Computed values

formula & symmetry & system & method & remark & result \\
\hline
cesium pentafluorotellurate(IV) & Pnma & free holes & HSE06 + SOC & The holes are so heavy that they may hop rather than move in bands, which the calculation assumes & Seebeck coefficient at 300 K (doping 1e+18 per cm³) 773 μV/K; Seebeck coefficient at 300 K (doping 1e+19 per cm³) 575 μV/K; Seebeck coefficient at 300 K (doping 1e+20 per cm³) 377 μV/K; Seebeck coefficient at 300 K (doping 1e+21 per cm³) 179 μV/K \\
SnGe2F8 & C2/m & holes & r²SCAN + SOC & - & Seebeck coefficient at 300 K (doping 1e+18 per cm³) 724 μV/K; Seebeck coefficient at 300 K (doping 1e+19 per cm³) 526 μV/K; Seebeck coefficient at 300 K (doping 1e+20 per cm³) 328 μV/K; Seebeck coefficient at 300 K (doping 1e+21 per cm³) 140 μV/K \\
BeSiSb2 & I-42d & free holes & HSE06 + SOC & - & Seebeck coefficient at 300 K (doping 1e+18 per cm³) 394 μV/K; Seebeck coefficient at 300 K (doping 1e+19 per cm³) 206 μV/K; Seebeck coefficient at 300 K (doping 1e+20 per cm³) 71 μV/K \\
Cu2HgGeSeS3 & Cm & free holes & HSE06 + SOC & - & Seebeck coefficient at 300 K (doping 1e+18 per cm³) 484 μV/K; Seebeck coefficient at 300 K (doping 1e+19 per cm³) 293 μV/K; Seebeck coefficient at 300 K (doping 1e+20 per cm³) 148 μV/K; Seebeck coefficient at 300 K (doping 1e+21 per cm³) 62 μV/K \\
BS2F3 & C2/c & free holes & r²SCAN + SOC & - & Seebeck coefficient at 300 K (doping 1e+18 per cm³) 682 μV/K; Seebeck coefficient at 300 K (doping 1e+19 per cm³) 484 μV/K; Seebeck coefficient at 300 K (doping 1e+20 per cm³) 289 μV/K; Seebeck coefficient at 300 K (doping 1e+21 per cm³) 109 μV/K \\
Y2CH2 & P-3m1 & free holes & r²SCAN + SOC & The undoped crystal's own electrons and holes change the coefficient by 10 μV/K or more up to 10²⁰ per cm³ at 300 K, up to 10²⁰ at 600 K and up to 10²⁰ at 900 K, and the second set's often at heavier doping and lower temperature too. Those values, of which some even have their sign reversed, hang on the overlap, and on giving electrons and holes the same relaxation time. r2SCAN can close a real gap. HSE06 gives these bands no gap & Seebeck coefficient at 300 K (doping 1e+18 per cm³) -27 μV/K; Seebeck coefficient at 300 K (doping 1e+19 per cm³) -27 μV/K; Seebeck coefficient at 300 K (doping 1e+20 per cm³) -22 μV/K; Seebeck coefficient at 300 K (doping 1e+21 per cm³) 5 μV/K \\
BaSrTa2O7 & Immm & free holes & HSE06 + SOC & - & Seebeck coefficient at 300 K (doping 1e+18 per cm³) 655 μV/K; Seebeck coefficient at 300 K (doping 1e+19 per cm³) 456 μV/K; Seebeck coefficient at 300 K (doping 1e+20 per cm³) 258 μV/K; Seebeck coefficient at 300 K (doping 1e+21 per cm³) 76 μV/K \\
KYTe2 & R-3m & n-type carriers & HSE06 + SOC & - & Seebeck coefficient at 300 K (doping 1e+18 per cm³) -530 μV/K; Seebeck coefficient at 300 K (doping 1e+19 per cm³) -333 μV/K; Seebeck coefficient at 300 K (doping 1e+20 per cm³) -151 μV/K; Seebeck coefficient at 300 K (doping 1e+21 per cm³) -42 μV/K \\